{"formula": "Ti6PdSb", "sg": "Pm-3, cubic", "xc": "r2SCAN-L", "mean density of states in a window of roughly ±0.2 eV centred on EF [states/eV per atom]": 0.996}